First-principles data

r2SCAN run on LuNaO2 [P63mc, no. 186] finished: formation energy = -3.01 eV per atom
r2SCAN run on RbNbCl6 [C2/c] finished: formation energy = -1.76 eV per atom
r²SCAN+rVV10 run on TlTh2C2Te2 [C2/m, no. 12] finished: formation energy = -0.82 eV per atom
r2SCAN run on RuIr2Si [I4/mcm, no. 140] finished: formation energy = -0.30 eV per atom